Simulation summary

Compound, Case, Method, Remark, Cl 2p3/2 binding energy shift relative to Cl bonded to Hf in gas-phase HfCl₄ [eV]
"bare, unpassivated (101) surface of the anatase polymorph of TiO₂", "Cl atom (in Cl2Hf; bonded to Hf, and to Ti of the surface) of the adsorbed product of the step HfCl3* → HfCl2* + Cl* (earlier: HfCl4 dissociates at its bond to Cl), adsorbate coverage of 0.86 per nm²", HSE06 ΔSCF on r2SCAN+rVV10 geometries, not checked against measurements; the product may have lower forms, -1.84